Simulation summary

At the PBEsol level, Ni3FeSi2 (P-3m1) shows a magnetic moment per atom of 0.15 μB/atom.

At the r2SCAN level, Cr2SrAs2 (I4/mmm) (+1.2% [001] uniaxial strain) (remark: doubtful: it relaxed to a cell whose proportions differ from the given one's by over 8%) shows a magnetic moment per atom of 0.00 μB/atom.

According to PBEsol, Ru2MnSi (Fm-3m) (at the lattice parameters of MnCo2Si) has a magnetic moment per atom of 0.72 μB/atom.

At the PBE level, ZnMnTe2 (R-3m) shows a magnetic moment per atom of 1.17 μB/atom.